vdW-DF-C09 predicts that ordered ScZn0.5Cd0.5Sn (Amm2, orthorhombic) (remark: doubtful: it includes the strain energy of another functional's geometry) has a mixing energy relative to ScZnSn and ScCdSn in the P63/mmc structure of 16.07 meV atom⁻¹.
PBEsol predicts that ordered ScZn0.75Cd0.25Sn (Imm2, orthorhombic) (remark: doubtful: the cell and its end members may not have kept one structure) has a mixing energy relative to ScZnSn and ScCdSn in the P63/mmc structure of 8.231 meV atom⁻¹.